Simulation summary

| Crystal | System | Method | Zero-point correction to the co-adsorption energy of both molecules before reaction [eV] | Zero-point correction to the reaction energy (from the separated reactants to the separated products) [eV] |
|---|---|---|---|---|
| hydroxylated β-Ga2O3(010), with 5.8 terminal OH and 5.8 bridging OH per nm² | etch step *Ga + *OH + HCl(g) + H2O(g) → *Ga-Cl + H2O(g) + H2O(g) (HCl turning OH into H2O, with H2O as the proton's relay), 1.37 nm² cell | r2SCAN+rVV10 | 0.17 | 0.04 |